DFT results

Q: What does r2SCAN meta-GGA give for the barium neodymium aluminum oxide Ba2NdAlO5 in P2_1, no. 4?
A: The largest squared coupling factor of the longitudinal thickness mode is 3.0 %, the maximum longitudinal piezoelectric coefficient d33 is 10.4 pC/N, the piezoelectric coefficient e33 along the direction of its maximum is 0.91 C/m², the largest transverse piezoelectric stress coefficient e31,f of a film clamped in plane is 1.19 C/m², the largest g33 over all crystal orientations is 54.1 mV m/N and the maximum energy harvesting figure of merit e31,f²/ε is 5.2 GPa.

Q: What does r2SCAN meta-GGA give for Li2Ag in Pnma?
A: The net magnetic moment μ is 0.00 μB per atom.

Q: What does r2SCAN meta-GGA give for BiB3O6 in R3, no. 146?
A: The mass per unit volume is 4.80 g cm⁻³, the signed distance to the hull of all other phases (positive above) is 45 meV atom⁻¹ and the E_coh is 6.05 eV atom⁻¹.
In the lab, BiB3O6 (C2) shows a density of 4.9 g/cm³.

Task: estimate the r2SCAN meta-GGA result for intermetallic MgHg2 in P6_222, no. 180.
Answer: mass per unit volume 10.73 g cm⁻³, signed distance to the hull of all other phases (positive above) 20 meV atom⁻¹, E_coh 1.01 eV atom⁻¹ and DOS at EF 0.33 per eV per atom

Task: estimate the r2SCAN meta-GGA result for K3BF6 in Fm-3m, no. 225.
Answer: high-frequency dielectric constant 2.05, frequency of the lowest-lying optical mode -19 1/cm, highest optical phonon frequency for q → 0 including the nonanalytic term 695 1/cm and Pekar factor 1/ε∞ − 1/ε_0 0.405

Task: estimate the r2SCAN, of the electrons alone, at long wavelengths result for Na2ZrTeO6 in R-3, no. 148.
Answer: optical refractive index 1.946 and birefringence 0.005

Q: What does HSE06 hybrid DFT give for InSeBr in R3m, no. 160?
A: The computed minimum vertical gap between the valence and conduction bands is 2.55 eV.

Q: What does r2SCAN+rVV10 give for the potassium aluminum selenide KAlSe2 in C2/c, no. 15 (no spin)?
A: The mass per unit volume is 3.20 g cm⁻³ and the E_coh is 3.83 eV atom⁻¹.